Simulation summary

PET-OMat-S+D3(BJ) (machine-learned potential) gives S4SnV in P3m1 (+1% biaxial strain in the (0001) plane, other dimensions held) a strain energy of 1.785 meV atom⁻¹ and a mean in-plane stress σ∥ (positive = tensile) of 1.411 GPa.